Computed values

Task: estimate the DFT-PBEsol result for CsPbBr2I [P4/mmm] (+0.8% biaxial strain in the (100) plane).
Answer: elastic strain energy 0.818 meV/atom and mean in-plane stress σ$_{∥}$ (positive = tensile) 0.392 GPa

Task: estimate the MACE-MPA-0 (machine-learned potential) result for defect pyrochlore CsW$_{2}$O$_{6}$ ((001) plane strained biaxially by +1%).
Answer: elastic strain energy 1.935 meV/atom and mean in-plane stress σ$_{∥}$ (positive = tensile) 1.885 GPa

Q: What does MACE-MPA-0 (machine-learned potential) give for trigonal Pb$_{3}$Ge$_{13}$ [P3m1, No. 156] (under +2.25% shear between [1$\bar{1}$00] and [0001])?
A: The elastic strain energy is 0.864 meV/atom and the shear stress τ is 0.462 GPa.

Q: What does vdW-DF2 give for orthorhombic TiSi (titanium monosilicide) [Cmmm, No. 65] ((100) plane strained biaxially by +3%) (remark: doubtful)?
A: The elastic strain energy is 13.90 meV/atom.

Q: What does DFT-PBE give for HfZrO4 [P-4m2] (+0.8% biaxial strain in the (001) plane)?
A: The elastic strain energy is 2.492 meV/atom and the mean in-plane stress σ$_{∥}$ (positive = tensile) is 4.369 GPa.

Q: What does DFT-PBE give for monoclinic GaAl$_{3}$P$_{2}$As$_{2}$ [Pm, No. 6] ((001) plane strained biaxially by -1%)?
A: The elastic strain energy is 2.226 meV/atom and the mean in-plane stress σ$_{∥}$ (positive = tensile) is -1.591 GPa.

Task: estimate the PET-OMat-S (machine-learned potential) result for theta-Al$_{2}$Cu ((001) plane strained biaxially by +3%).
Answer: elastic strain energy 12.99 meV/atom and mean in-plane stress σ$_{∥}$ (positive = tensile) 4.593 GPa

Task: estimate the r2SCAN+rVV10 result for dolomite CaMgC$_{2}$O$_{6}$ [R$\bar{3}$, No. 148] (under biaxial strain of -3.6% in the (0001) plane, other dimensions fixed).
Answer: elastic strain energy 29.21 meV/atom and mean in-plane stress σ$_{∥}$ (positive = tensile) -12.89 GPa

Task: estimate the DFT (LDA) result for wurtzite CdS [P63mc] (+3% biaxial strain in the (0001) plane, other dimensions held).
Answer: elastic strain energy 20.74 meV/atom and mean in-plane stress σ$_{∥}$ (positive = tensile) 4.419 GPa

Q: What does CHGNet 0.3.0 (machine-learned potential) give for orthorhombic HfTiSi$_{2}$ [Pmc2$_{1}$, No. 26] ((001) plane strained biaxially by +1.5%)?
A: The elastic strain energy is 2.745 meV/atom and the mean in-plane stress σ$_{∥}$ (positive = tensile) is 1.729 GPa.

Task: estimate the DFT-PBE result for Ge3Si [R3m] (+1.2% shear strain between [0001] and [11-20]).
Answer: elastic strain energy 0.480 meV/atom and shear stress τ 0.558 GPa

Task: estimate the DFT-PBEsol result for parascandolaite (potassium magnesium fluoride) (+3% strain along [110], no Poisson relaxation).
Answer: elastic strain energy 3.825 meV/atom and uniaxial stress (+ tensile, − compressive) 3.752 GPa

Task: estimate the DFT-PBEsol result for D019 Ti$_{3}$Ga ((0001) plane strained biaxially by +0.75%).
Answer: elastic strain energy 1.406 meV/atom and mean in-plane stress σ$_{∥}$ (positive = tensile) 1.858 GPa

Task: estimate the DFT-PBE result for CuPt-ordered GaAlAs$_{2}$ (+3% strain along [1$\bar{1}$00], no Poisson relaxation).
Answer: elastic strain energy 7.934 meV/atom and uniaxial stress (+ tensile, − compressive) 3.509 GPa

Q: What does CHGNet 0.3.0 (machine-learned potential) give for trigonal GeSiO$_{4}$ [P321, No. 150] ((0001) plane strained biaxially by -1.6%)?
A: The elastic strain energy is 1.980 meV/atom and the mean in-plane stress σ$_{∥}$ (positive = tensile) is -1.206 GPa.

Task: estimate the DFT (LDA) result for zinc-blende AlP [F-43m] (-4.5% uniaxial strain along [110], other dimensions held).
Answer: elastic strain energy 22.02 meV/atom and uniaxial stress (+ tensile, − compressive) -8.073 GPa

Task: estimate the DFT-PBE result for orthorhombic Si$_{3}$Ge$_{2}$C$_{3}$ [Cmm2, No. 35] ((001) plane strained biaxially by -1.5%).
Answer: elastic strain energy 5.567 meV/atom and mean in-plane stress σ$_{∥}$ (positive = tensile) -4.410 GPa

Task: estimate the GFN1-xTB (tight binding) result for In6P5As [Pm] (+3% biaxial strain in the (001) plane, other dimensions held).
Answer: elastic strain energy 20.71 meV/atom and mean in-plane stress σ$_{∥}$ (positive = tensile) 3.883 GPa

Task: estimate the PET-OMat-S (machine-learned potential) result for rhombohedral CdZnS$_{2}$ [R3m, No. 160] (-2.4% strain along [0001], no Poisson relaxation).
Answer: elastic strain energy 4.779 meV/atom and uniaxial stress (+ tensile, − compressive) -2.774 GPa

Q: What does DFT-PBEsol give for InGaPSb [R3m] (+1.5% biaxial strain in the (0001) plane)?
A: The elastic strain energy is 4.546 meV/atom and the mean in-plane stress σ$_{∥}$ (positive = tensile) is 1.829 GPa.

Q: What does Tersoff (force field) give for SiGe [Imm2] (-1% biaxial strain in the (001) plane)?
A: The elastic strain energy is 2.503 meV/atom and the mean in-plane stress σ$_{∥}$ (positive = tensile) is -1.788 GPa.

Task: estimate the PET-MAD-S 1.6 (machine-learned potential) result for tetragonal AgCuIn$_{4}$ [I422, No. 97] (+1% strain applied along the [001] axis).
Answer: elastic strain energy 0.352 meV/atom and uniaxial stress (+ tensile, − compressive) 0.511 GPa

Task: estimate the PET-OMat-S (machine-learned potential) result for tetragonal Hf$_{2}$Nb$_{2}$CrN$_{5}$ [I4/mmm, No. 139] ((001) plane strained biaxially by +1.2%).
Answer: elastic strain energy 4.650 meV/atom and mean in-plane stress σ$_{∥}$ (positive = tensile) 5.451 GPa

Q: What does DFT-PBE give for tetragonal HfTiO$_{4}$ (hafnium titanate) [I$\bar{4}$m2, No. 119] ((001) plane strained biaxially by -1.6%)?
A: The elastic strain energy is 5.534 meV/atom and the mean in-plane stress σ$_{∥}$ (positive = tensile) is -4.348 GPa.

Q: What does MACE-MPA-0 (machine-learned potential) give for orthorhombic RuIr$_{2}$NbO$_{8}$ [Cmm2, No. 35] (-0.8% strain applied along the [001] axis)?
A: The elastic strain energy is 0.398 meV/atom and the uniaxial stress (+ tensile, − compressive) is -1.369 GPa.

Task: estimate the DFT (LDA) result for orthorhombic Sr$_{2}$BiTaO$_{6}$ [Amm2, No. 38] (under +4.5% shear between [001] and [100]).
Answer: elastic strain energy 1.002 meV/atom and shear stress τ 0.425 GPa

Task: estimate the PET-OMat-S (machine-learned potential) result for pyrochlore yttrium hafnate (-1% strain applied along the [110] axis).
Answer: elastic strain energy 1.024 meV/atom and uniaxial stress (+ tensile, − compressive) -2.510 GPa

Task: estimate the PET-MAD-S 1.6 (machine-learned potential) result for GeSi3O8 [Cmmm] (+3% biaxial strain in the (001) plane).
Answer: elastic strain energy 19.14 meV/atom and mean in-plane stress σ$_{∥}$ (positive = tensile) 11.56 GPa

Q: What does DFT (LDA) give for rhombohedral MoSeTe [R3m, No. 160] ((0001) plane strained biaxially by +1.2%)?
A: The elastic strain energy is 3.672 meV/atom and the mean in-plane stress σ$_{∥}$ (positive = tensile) is 2.193 GPa.

Task: estimate the MACE-MPA-0 (machine-learned potential) result for NiPt3Si4 [Pm] (+1.2% biaxial strain in the (001) plane).
Answer: elastic strain energy 3.049 meV/atom and mean in-plane stress σ$_{∥}$ (positive = tensile) 2.761 GPa

Q: What does SevenNet-0 (machine-learned potential) give for NbMnC [Pnc2] (+2.4% uniaxial strain along [001])?
A: The elastic strain energy is 2.200 meV/atom and the uniaxial stress (+ tensile, − compressive) is 2.643 GPa.

Q: What does DFT-PBEsol give for monoclinic Si$_{8}$C$_{7}$Ge [Pm, No. 6] (under biaxial strain of +2% in the (100) plane, other dimensions fixed) (remark: doubtful)?
A: The elastic strain energy is 11.69 meV/atom.